DFT results

compound, symmetry, method, result
Co20Al3B6, Fm-3m, r2SCAN meta-GGA, ρ 7.83 g cm⁻³; energy relative to competing phases 34 meV per atom; cohesive energy Ec 5.11 eV per atom; DOS at the Fermi level 0.86 per eV per atom
NdMg2Si2, P4/mmm, r2SCAN meta-GGA, ρ 3.94 g cm⁻³; energy relative to competing phases -4 meV per atom; DOS at the Fermi level 0.29 per eV per atom
orthorhombic perovskite calcium hafnate, -, r2SCAN meta-GGA, ρ 6.98 g cm⁻³; energy relative to competing phases -38 meV per atom; cohesive energy Ec 7.05 eV per atom
Cr3N2, R-3c, r2SCAN+rVV10, ρ 6.36 g cm⁻³; energy relative to competing phases 233 meV per atom; cohesive energy Ec 4.68 eV per atom; DOS at the Fermi level 0.53 per eV per atom
GeSi4C5, Cmc21, r2SCAN+rVV10, ρ 3.84 g cm⁻³; energy relative to competing phases 74 meV per atom; cohesive energy Ec 6.37 eV per atom
In4GaN5, Cmc21, r2SCAN meta-GGA, ρ 6.80 g cm⁻³; energy relative to competing phases 16 meV per atom; cohesive energy Ec 3.83 eV per atom
ZrNbAl6, P4/mmm, r2SCAN meta-GGA, ρ 4.33 g cm⁻³; energy relative to competing phases 22 meV per atom; cohesive energy Ec 4.69 eV per atom; DOS at the Fermi level 0.22 per eV per atom
ScNbGaC, P-6m2, r2SCAN meta-GGA, ρ 5.90 g cm⁻³; energy relative to competing phases 41 meV per atom; cohesive energy Ec 5.90 eV per atom; DOS at the Fermi level 0.32 per eV per atom